vdW-DF2 run on trigonal Al2ScN3 in #156, uniaxial [1-100] strain of +1.5% finished: computed bandgap energy = 3.07 eV
HSE06@PBE run on tetragonal LuBi2O4Cl in #123, -1% biaxial strain parallel to (001) finished: computed bandgap energy = 2.64 eV
DFT (LDA) run on orthorhombic WRe3O12 in #25, under uniaxial strain of +1.6% in the [100] direction, other dimensions fixed finished: computed bandgap energy = 0.00 eV
DFT-r2SCAN run on Na4PbO3 in Cc finished: computed bandgap energy = 2.43 eV
DFT-PBEsol run on monoclinic Hf3ZrCN3 in #6, under uniaxial strain of +2.4% in the [100] direction, other dimensions fixed finished: computed bandgap energy = 0.00 eV
SCAN run on AlB2-type TaB2 in #191 finished: computed bandgap energy = 0.00 eV; vs experimental value: band gap 0 eV (metallic, no gap)
HSE06@PBE run on tetragonal ordered Mg0.5Zn0.5Cl2 in #115, uniaxial [110] strain of +1% finished: computed bandgap energy = 5.62 eV
HSE06@PBE run on BiSbTe3, 2D sheet, under an in-plane biaxial strain of +1.5% finished: computed bandgap energy = 1.08 eV
DFT-HSE06 run on orthorhombic HfZr2GeO8 in #44 finished: computed bandgap energy = 3.73 eV
DFT-PBEsol run on tetragonal Sr2TiIrS6 in #87 finished: computed bandgap energy = 0.00 eV
DFT-r2SCAN run on rhombohedral ordered Sc0.5Al0.5N in #160 finished: computed bandgap energy = 3.42 eV
GW (G0W0@PBEsol) run on 1T-HfS2 in P-3m1, -2% uniaxial strain along [1-100] finished: computed bandgap energy = 1.58 eV; vs experimental value: unstrained HfS2 (P-3m1): band gap 2.0 eV (indirect)